Simulation summary

compound  system  theory  remark  result
W vacancy in free-standing monolayer 2H-WSe2 under 2% biaxial tensile strain  -  rev-vdW-DF2  such values missed their lab check  (+1/0) charge transition level above the VBM -0.10 eV; (+1/0) charge transition level below the CBM 1.47 eV; position of the +1/0 defect transition level relative to E_vac -5.51 eV; (0/-1) charge transition level above the VBM 0.91 eV; (0/-1) charge transition level below the CBM 0.46 eV; position of the 0/-1 defect transition level relative to E_vac -4.50 eV
clean Co(0001) surface  reaction Ru(tmm)(CO)3 → Ru(tmm)(CO)2* + CO* (Ru(tmm)(CO)3 = tricarbonyl(trimethylenemethane)ruthenium), surface cell area 0.84 nm²  r²SCAN+rVV10  -  net Bader charge of the reacting Co atom at the TS 0.07 e; net Bader charge of the reacting Ru atom at the TS 0.55 e; net Bader charge of the reacting C atom at the TS 0.63 e